Task: estimate the r²SCAN+U result for SrFeP2O7 (space group P21/c).
Answer: bulk modulus 70 GPa

Q: What does r²SCAN give for LaNi2Si2 (space group C2/c)?
A: The volume is 16.6 Å³/atom.

Q: What does the Boltzmann equation for a metal (on r²SCAN's electron-phonon coupling, with PBEsol's spin-orbit correction) give for MoTaC (space group C2/m, No. 12)?
A: The mean free path of electrons at 300 K in r2SCAN, with any correction for spin-orbit coupling is 8.4 nm, the phonon-limited resistivity at 300 K in r2SCAN, with any correction for spin-orbit coupling is 18.45 μΩ cm, the resistivity at 300 K of a square wire 8 nm wide in r2SCAN, with any correction for spin-orbit coupling is 29.8 μΩ cm, the Drude lifetime of the electrons at 300 K in r2SCAN, with any correction for spin-orbit coupling is 13.4 fs, the ratio of the highest to the lowest resistivity by direction is 1.59 and the phonon-limited resistivity at 300 K along the best direction is 14.54 μΩ cm.

Q: What does r²SCAN give for MnVB<sub>3</sub> (space group Cmcm, No. 63)?
A: The bulk modulus is 264 GPa.

Task: estimate the r²SCAN+U result for NiMgAs<sub>2</sub>O<sub>7</sub> (space group P2<sub>1</sub>/c, No. 14).
Answer: free path beyond which half of the heat is carried at 300 K by the Boltzmann equation in r2SCAN+U 45.1 nm and share of the heat-carrying phonons' scattering that is by four-phonon collisions at 300 K by the Boltzmann equation in r2SCAN+U 12.9 %

Task: estimate the HSE06 result for Zn2MnTa2O8 (space group C2/c).
Answer: calculated least direct gap 4.09 eV

Q: What does r²SCAN give for the (211) surface of Nb8Tc (space group I4/mmm)?
A: The surface energy is 2.57 J/m2.

Task: estimate the r²SCAN, with independent particles result for BiAuCa (space group F-43m, No. 216) (gap: HSE06, wavelength: 193, period: 100, width: 30, height: 150).
Answer: film's refractive index n at 193 nm 1.21 and film's extinction coefficient k at 193 nm 2.24

Q: What does r²SCAN+U give for NaVHP<sub>2</sub>O<sub>8</sub> (space group Pc, No. 7)?
A: The formation energy is -2.29 eV/atom.

Task: estimate the r²SCAN result for Ni<sub>3</sub>CuO<sub>6</sub> (space group Cmmm, No. 65).
Answer: density 6.13 g/cm³, energy above competing phases 37 meV/atom, cohesive energy 4.42 eV/atom and states at Fermi level 0.16 per eV per atom

Task: estimate the r²SCAN result for MgZnTe2 (space group P-4m2).
Answer: bulk modulus 43 GPa

Task: estimate the Boltzmann equation in r²SCAN result for zircon (ZrSiO<sub>4</sub>) (temperature: 300).
Answer: mean lattice thermal conductivity at 300 K by the Boltzmann equation in r2SCAN 21.51 W/(m K), lattice thermal conductivity in r2SCAN at 300 K in the worst direction 20.19 W/(m K), ratio of the lattice thermal conductivity in r2SCAN at 300 K in the best direction to that in the worst 1.2, mean width of the phonons, as a share of their frequency, in r2SCAN at 300 K 0.9 % and share of the lattice thermal conductivity that is tunnelling between modes at 300 K by the Boltzmann equation in r2SCAN 1.67 %
As measured, it has a thermal conductivity of 5.7 W/(m K) (zircon, 293 K).

Task: estimate the r²SCAN result for Al<sub>2</sub>Ni<sub>9</sub>Cr (space group P4/mmm, No. 123).
Answer: volume 10.9 Å³/atom

Q: What does a calculation of effective masses (r²SCAN on HSE06's structure, without spin-orbit coupling) give for germanium(IV) selenide (space group I-42d, No. 122)?
A: The holes' distance to the next band at their edge is 0.37 eV.

Task: estimate the an independent-particle absorption spectrum (r²SCAN, shifted to HSE06's gap) result for YScB<sub>2</sub>O<sub>6</sub> (space group R-3, No. 148).
Answer: calculated height of the onset of absorption above the band gap 0.06 eV, birefringence at 589 nm 0.057 and refractive index at 589 nm 1.79

Q: What does r²SCAN+rVV10 give for Bi<sub>4</sub>Ba<sub>9</sub>H (space group I4/m, No. 87) (remark: the magnetic order is undecided)?
A: The largest atomic moment is 0.11 μB, the magnetisation is 0.02 T and the size of the spin polarisation at Fermi level is 61 %.